- BiSb3O8 [No. 5]: DFT (r2SCAN) computed E_g 3.1 eV
- MnCo3Ga4 [No. 123]: MACE-MPA-0 (machine-learned potential) enthalpy of formation -0.3 eV per atom
- hexagonal CrSi2: LAK computed minimum direct energy gap 0.953 eV; vs experiment: smallest direct gap = 0.67 eV (optical absorption)
- CdPtSn2O6 [No. 65], +0.75% strain applied along the [001] axis: DFT (r2SCAN) mean atomic volume 13 Å³ per atom